Simulation summary

| Compound | Case | Functional | Remark | Change in adsorption energy from the clean surface (positive if weaker) [eV] |
|---|---|---|---|---|
| adsorbed O atom on C$_6$H$_6$-precovered Mo(110), C$_6$H$_6$ precoverage 1.7 × 10¹⁴ cm⁻² | cell cross-section 1.75 nm^2 | r2SCAN+rVV10//rev-vdW-DF2 | the same calculation in rev-vdW-DF2 missed its lab check on clean surfaces; the clean surface's cell may differ in width | -0.05 |
| adsorbed CH$_2$CH on Ir(111) with preadsorbed CH at 7.8 per nm² | cell cross-section 1.03 nm^2 | rev-vdW-DF2 | this method missed its lab check on clean surfaces; an adsorbed state may be short-lived | 0.42 |
| Rh(C2H4)2(acac) adsorbed on Rh(111) precovered with 23.5 B per nm² | 1.57 nm² cell, acac: acetylacetonate | r2SCAN+rVV10//rev-vdW-DF2 | the same calculation in rev-vdW-DF2 missed its lab check on clean surfaces; an adsorbed state may be short-lived; it may split as it lands; the layer has a lower arrangement that the search missed; the search may have missed a lower arrangement of the layer; the slab's lower magnetic state isn't used; it binds differently on the clean surface | 0.94 |
| Ru(CH2C(CH)CH2) adsorbed on Ru(0001) precovered with 11.8 O per nm² | cell cross-section 1.02 nm^2 | rev-vdW-DF2 | this method missed its lab check on clean surfaces; it binds differently on the clean surface | 2.19 |
| cyclo[CCCHCHCH] adsorbed on Ni/Si-terminated NiSi(111) precovered with 13.0 Si per nm² | cell cross-section 1.16 nm^2 | optB88-vdW//rev-vdW-DF2 | the same calculation in rev-vdW-DF2 missed its lab check on clean surfaces; an adsorbed state may be short-lived | 0.06 |